Simulation summary

| Formula | System | Functional | Remark | Result |
|---|---|---|---|---|
| amorphous phase of In-Ga-Zn-O with 3:2:1 cation stoichiometry | In atom (neighbours O at 2.14, 2.15, 2.16, 2.20, 2.45 and 2.51 Å; nearest metal In at 3.17 Å; 2.19 Å from the defect) at an O vacancy (charge +2; the missing O was bonded to 2 In, 1 Ga and 1 Zn; nearest metals Ga at 2.0 Å, In at 2.1 Å, Zn at 2.2 Å, In at 2.2 Å and In at 3.4 Å) | LAK on r²SCAN geometries | such values missed their lab check, which had only other elements; a learned potential made the glass | ¹¹⁵In quadrupole coupling C_Q (eQV_zz/h) -182 MHz; quadrupolar asymmetry parameter ηQ 0.82 |
| a-InGaZnO4 | In atom (bonded to 5 O; 3.01 Å from the defect) at an O vacancy with one H 2.3 Å away (charge -1; as H on metal; the missing O was bonded to 3 In and 1 Ga; the metals nearest to the vacant site are In at 1.9 Å, In at 1.9 Å, Ga at 2.1 Å, In at 2.6 Å and Ga at 3.6 Å) | r2SCAN meta-GGA | such values missed their lab check, which had only other elements; a learned potential made the glass; it may ionize in a larger cell; metals trap two of the electrons, and in HSE06 such forms are almost never as stable as charge +1 | ¹¹⁵In quadrupole coupling C_Q (eQV_zz/h) -180 MHz; quadrupolar asymmetry parameter ηQ 0.70 |
| amorphous In-Zn oxide (In:Zn = 1:5) | In atom (bonded to 6 O; 3.76 Å from the defect) at an O vacancy holding one H (charge +1; as H on metal; the missing O was bonded to 1 In and 3 Zn; nearest metals Zn at 2.1 Å, Zn at 2.2 Å, Zn at 2.4 Å, In at 2.4 Å and Zn at 3.1 Å) | HSE06 on r²SCAN geometries | such values missed their lab check, which had only other elements; a learned potential made the glass | ¹¹⁵In quadrupole coupling C_Q (eQV_zz/h) -249 MHz |
| amorphous In-Ga oxide (In:Ga = 2:1) | In atom (bonded to 6 O at 2.07 to 2.30 Å), defect-free, quenched sample 6 | LAK on r²SCAN geometries | such values missed their lab check, which had only other elements; a learned potential made the glass | ¹¹⁵In quadrupole coupling C_Q (eQV_zz/h) -235 MHz |
| amorphous phase of In-Ga-Zn-O with 2:1:3 cation stoichiometry | In atom (bonded to 5 O; to 6 O without the defect; 2.41 Å from the defect) at an O vacancy (charge +2; the missing O was bonded to 3 In and 1 Zn; nearest metals In at 2.2 Å, Zn at 2.4 Å, In at 2.4 Å, In at 2.5 Å and Zn at 2.8 Å) | HSE06 on r²SCAN geometries | such values missed their lab check, which had only other elements; a learned potential made the glass | ¹¹⁵In quadrupole coupling C_Q (eQV_zz/h) 327 MHz |
| amorphous phase of In-Ga-Zn-O with 5:1:6 cation stoichiometry | In atom (bonded to 5 O; 2.49 Å from the defect) at an O vacancy holding one H (charge +1; as H on metal; the missing O was bonded to 2 In and 1 Ga; nearest metals Ga at 1.8 Å, In at 2.5 Å, In at 2.5 Å, Zn at 3.2 Å and In at 3.6 Å) | r2SCAN meta-GGA | such values missed their lab check, which had only other elements; a learned potential made the glass | ¹¹⁵In quadrupole coupling C_Q (eQV_zz/h) -273 MHz; quadrupolar asymmetry parameter ηQ 0.25 |
| amorphous phase of In-Ga-Zn-O with 10:1:1 cation stoichiometry | In atom (with a share of the trapped electrons; neighbours O at 2.15, 2.16 and 2.24 Å; nearest metal In at 2.85 Å; 2.09 Å from the defect) at an O vacancy holding one H (charge -1; as H on metal; the missing O was bonded to 3 In and 1 Zn; nearest metals In at 2.1 Å, In at 2.1 Å, Zn at 2.2 Å, In at 2.6 Å and Zn at 3.7 Å) | r2SCAN meta-GGA | such values missed their lab check, which had only other elements; a learned potential made the glass; it may ionize in a larger cell; metals trap two of the electrons, and in HSE06 such forms are almost never as stable as charge +1; the sign means little, as η is near 1 | ¹¹⁵In quadrupole coupling C_Q (eQV_zz/h) 330 MHz; quadrupolar asymmetry parameter ηQ 0.99 |
| amorphous phase of In-Ga-Zn-O with 2:1:1 cation stoichiometry | In atom (bonded to 6 O at 2.12 to 2.34 Å), defect-free quenched configuration #8 | r²SCAN with semicore states | such values missed their lab check, which had only other elements; a learned potential made the glass | ¹¹⁵In quadrupole coupling C_Q (eQV_zz/h) 220 MHz |
| indium zinc oxide (amorphous, 5 In per 1 Zn) | In atom (bonded to 6 O; 3.06 Å from the defect) at interstitial H (charge +1; as a hydroxyl; nearest metals Zn at 2.5 Å, In at 2.6 Å, In at 2.7 Å, In at 2.9 Å and In at 3.1 Å) | HSE06 on r²SCAN geometries | such values missed their lab check, which had only other elements; a learned potential made the glass | ¹¹⁵In quadrupole coupling C_Q (eQV_zz/h) -150 MHz |
| amorphous phase of In-Ga-Zn-O with 4:1:1 cation stoichiometry | In atom (bonded to 6 O; 3.91 Å from the defect) at interstitial H (charge +1; as a hydroxyl; nearest metals Ga at 2.6 Å, In at 2.6 Å, In at 2.8 Å, In at 3.0 Å and In at 3.3 Å) | r2SCAN meta-GGA | such values missed their lab check, which had only other elements; a learned potential made the glass; the structure isn't a minimum in HSE06; includes a lasting rearrangement of the glass | ¹¹⁵In quadrupole coupling C_Q (eQV_zz/h) 116 MHz; quadrupolar asymmetry parameter ηQ 0.07 |
| amorphous phase of In-Ga-Zn-O with 5:1:3 cation stoichiometry | In atom (bonded to 5 O; to 6 O without the defect; 3.86 Å from the defect) at an O vacancy (charge +2; the missing O was bonded to 2 In and 2 Zn; nearest metals In at 2.1 Å, Zn at 2.4 Å, In at 2.6 Å, Zn at 2.8 Å and Zn at 2.8 Å) | LAK on r²SCAN geometries | such values missed their lab check, which had only other elements; a learned potential made the glass; includes a lasting rearrangement of the glass | ¹¹⁵In quadrupole coupling C_Q (eQV_zz/h) 190 MHz |
| amorphous In-Zn oxide (In:Zn = 1:1) | In atom (bonded to 6 O at 2.07 to 2.31 Å), defect-free, quenched sample 6 | r²SCAN with semicore states | such values missed their lab check, which had only other elements; a learned potential made the glass | ¹¹⁵In quadrupole coupling C_Q (eQV_zz/h) -232 MHz |
| indium zinc oxide (amorphous, 2 In per 1 Zn) | In atom (bonded to 6 O; to 5 O without the defect; 2.61 Å from the defect) at interstitial H (charge +1; as a hydroxyl; nearest metals In at 2.6 Å, In at 2.7 Å, In at 3.0 Å, In at 3.1 Å and In at 3.1 Å) | r2SCAN meta-GGA | such values missed their lab check, which had only other elements; a learned potential made the glass; includes a lasting rearrangement of the glass | ¹¹⁵In quadrupole coupling C_Q (eQV_zz/h) 260 MHz; quadrupolar asymmetry parameter ηQ 0.09 |
| indium gallium oxide (amorphous, 3 In per 1 Ga) | In atom (bonded to 5 O; 3.11 Å from the defect) at an O vacancy (charge +2; the missing O was bonded to 3 In and 1 Ga; nearest metals Ga at 2.0 Å, In at 2.3 Å, In at 2.7 Å, In at 2.8 Å and In at 3.1 Å) | HSE06 on r²SCAN geometries | such values missed their lab check, which had only other elements; a learned potential made the glass | ¹¹⁵In quadrupole coupling C_Q (eQV_zz/h) 275 MHz |
| amorphous In-Ga-Zn oxide (In:Ga:Zn = 1:3:6) | In atom (bonded to 5 O; 3.23 Å from the defect) at interstitial H (charge -1; as H on metal; nearest metals Zn at 1.6 Å, Zn at 1.8 Å, Ga at 2.5 Å, Zn at 3.1 Å and In at 3.2 Å) | LAK on r²SCAN geometries | such values missed their lab check, which had only other elements; a learned potential made the glass; usually not the lowest form at this charge | ¹¹⁵In quadrupole coupling C_Q (eQV_zz/h) 213 MHz |
| amorphous In2O3 | In atom (bonded to 7 O; 3.89 Å from the defect) at an O vacancy holding one H (charge -1; as H on metal; the missing O was bonded to 3 In; nearest metals In at 1.7 Å, In at 1.9 Å, In at 2.2 Å, In at 3.3 Å and In at 3.7 Å) | HSE06 on r²SCAN geometries | such values missed their lab check, which had only other elements; a learned potential made the glass; the structure isn't a minimum in HSE06; it may ionize in a larger cell; metals trap two of the electrons, and in HSE06 such forms are almost never as stable as charge +1; the sign means little, as η is near 1 | ¹¹⁵In quadrupole coupling C_Q (eQV_zz/h) 148 MHz |
| indium gallium oxide (amorphous, 1 In per 2 Ga) | In atom (bonded to 5 O at 2.03 to 2.31 Å), defect-free quenched configuration #8 | LAK on r²SCAN geometries | such values missed their lab check, which had only other elements; a learned potential made the glass; the sign means little, as η is near 1 | ¹¹⁵In quadrupole coupling C_Q (eQV_zz/h) -184 MHz |
| indium zinc oxide (amorphous, 1 In per 2 Zn) | In atom (bonded to 6 O at 2.09 to 2.32 Å), defect-free quenched configuration #5 | LAK on r²SCAN geometries | such values missed their lab check, which had only other elements; a learned potential made the glass | ¹¹⁵In quadrupole coupling C_Q (eQV_zz/h) -222 MHz |
| amorphous phase of In-Ga-Zn-O with 3:1:1 cation stoichiometry | In atom (bonded to 5 O at 2.01 to 2.20 Å), defect-free quenched configuration #5 | LAK on r²SCAN geometries | such values missed their lab check, which had only other elements; a learned potential made the glass | ¹¹⁵In quadrupole coupling C_Q (eQV_zz/h) -199 MHz |
| amorphous phase of In-Ga-Zn-O with 4:2:3 cation stoichiometry | In atom (bonded to 5 O; to 6 O without the defect; 2.41 Å from the defect) at an O vacancy (charge 0; the missing O was bonded to 2 In and 2 Zn; nearest metals Zn at 1.8 Å, In at 1.9 Å, Zn at 2.1 Å, In at 2.4 Å and Ga at 3.4 Å) | HSE06 on r²SCAN geometries | such values missed their lab check, which had only other elements; a learned potential made the glass | ¹¹⁵In quadrupole coupling C_Q (eQV_zz/h) 295 MHz |
| amorphous In-Ga-Zn oxide (In:Ga:Zn = 2:3:1) | In atom (bonded to 5 O; to 6 O without the defect; 3.95 Å from the defect) at an O vacancy holding two H (charge +2; as one H on metal and a hydroxyl; the missing O was bonded to 1 In and 2 Ga; nearest metals Ga at 1.8 Å, In at 2.2 Å, Ga at 2.5 Å, Ga at 3.4 Å and Ga at 3.8 Å) | HSE06 on r²SCAN geometries | such values missed their lab check, which had only other elements; a learned potential made the glass | ¹¹⁵In quadrupole coupling C_Q (eQV_zz/h) -127 MHz |